DFT results

Compound & Case & Functional & Remark & Shortest Sn-Ru distance from the solute [Å] & Shortest Sn-Ti distance from the solute [Å] & Shortest Sn-N distance from the solute [Å] & Bader charge of the Sn solute [e] & Hirshfeld magnetic moment of the Sn solute [μB] & Voronoi volume of the Sn solute [Å³] \\
\hline
Sn at the Ru(0001)/TiN(111) coincidence interface with Ti-terminated TiN & lowest-energy site, one solute atom per 1.01 nm², 16:13 surface unit cell match, twist angle 13.9°, TiN strain 0.3% and 0.3% & r²SCAN & an idealized interface, with no sites tried inside the TiN & 2.71 & 2.79 & 3.66 & 0.06 & 0.00 & 15.4 \\